First-principles data

crystal  symmetry  theory  result
MgAl2F8  C222  HSE06 hybrid DFT  calculated least direct gap 9.34 eV
CsCl-type LuCd  Pm-3m  DFT (PBEsol)  resistivity at 300 K of a square wire 8 nm wide 29.3 μΩ cm
monoclinic Be5LiKF12  P2_1  r²SCAN+rVV10  volume 14.4 Å³ per atom
monoclinic K3BC2N2  Cm  r2SCAN meta-GGA  density 1.78 g/cm³; energy above competing phases 294 meV/atom; cohesive energy 4.44 eV/atom